Cu1 Na1 S3 Ti1 (space group Pnma, no. 62) by r2SCAN -> formation energy -1.25 eV per atom
(0001)-oriented F2 K3 Na1 O6 P2 surface (space group P3̄m1, no. 164) by r2SCAN (remark: may be polar) -> surface energy 0.83 J/m²
Fe1 Ni1 Pt2 (space group P4/mmm, no. 123) by PBEsol+DMFT at 600 K with a fixed double counting, paramagnetic -> paramagnet's gap by DMFT 0.0 eV, largest instantaneous local moment along one axis by DMFT 2.99 μB, paramagnet's largest lasting local moment along one axis by DMFT 2.82 μB
thortveitite-type Y₂Si₂O₇ by derived from the RPA on the volume (on r²SCAN's orbitals) -> density by the RPA 4.01 g/cm³; vs lab value: density 4.02 g/cm³ (β, theoretical (X-ray) density)
Fe3 Ir5 (space group Cmmm, no. 65) by r2SCAN -> density 17.25 g/cm³, energy above competing phases 42 meV/atom, cohesive energy 6.32 eV/atom, states at Fermi level 0.82 per eV per atom
Ag1 Al1 Zn2 (space group R3̄m, no. 166) by r2SCAN -> volume 15.5 Å³ per atom
BaNi2Cu3 (space group P6/mmm) by r2SCAN -> volume 15.6 Å³ per atom
Na3InF6 (space group P21/c) by r2SCAN -> electronic permittivity by r2SCAN 1.97